Calculated properties

- orthorhombic TiOBr (space group Pmmn): BEEF-vdW energy of formation -2.13 eV/atom
- zinc blende MgS: rev-vdW-DF2 energy of formation -1.51 eV/atom; vs experiment: MgS (cubic, Fm-3m): formation enthalpy -345.6 kJ/mol (298 K)
- orthorhombic Cs₄Ge(P₂Se₆)₂ (space group Pca2₁): r²SCAN-L energy of formation -0.65 eV/atom
- orthorhombic YTe₃ (space group Cmcm): BEEF-vdW energy of formation -0.90 eV/atom
- galena (PbS) (space group Fm-3m): PET-MAD (a learned potential that was trained on r²SCAN), at its own relaxed structure and not DFT's energy of formation -0.68 eV/atom; vs experiment: formation enthalpy -100 kJ/mol (298 K)
- orthorhombic Ba₂SmInTe₅ (space group Cmc2₁): revTPSS energy of formation -1.39 eV/atom
- orthorhombic CdSb (space group Pbca): r²SCAN+D3 energy of formation -0.09 eV/atom; vs experiment: formation enthalpy -15.1 kJ/mol (298 K)
- full-Heusler Ni₂HfSn (space group Fm3̄m): vdW-DF-cx energy of formation -0.53 eV/atom